Simulation summary

an independent-particle absorption spectrum (r²SCAN, shifted to G0W0's gap) predicts that the barium zirconium tin oxide Ba2ZrSnO6 in Fm-3m has a birefringence at 230 nm of 0.000, a refractive index at 230 nm of 2.22 and a computed height of the onset of absorption above the band gap of 0.45 eV. an independent-particle absorption spectrum (r²SCAN+rVV10, shifted to G0W0's gap) gives the magnesium titanium chloride MgTiCl6 in R3 a birefringence at 230 nm of 0.122, a refractive index at 230 nm of 1.89 and a computed height of the onset of absorption above the band gap of 0.00 eV.